Computed values

Task: estimate the r²SCAN result for Li₅Hg₄Pb (P4/mmm, #123).
Answer: imaginary part of the interband dielectric function at 3 eV 3.9 and imaginary part of the interband dielectric function at 5 eV 2.2

Q: What does r²SCAN give for Cu₃TeS₄ (Pmn2₁, #31)?
A: The imaginary part of the interband dielectric function at 3 eV is 6.6 and the imaginary part of the interband dielectric function at 5 eV is 2.9.